First-principles data

DFT-HSE06 gives CrV5F24 (chromium vanadium fluoride) (P-1) a calculated band gap of 2.8 eV.
DFT-HSE06 predicts that orthorhombic stannous fluoride has a calculated band gap of 4.2 eV.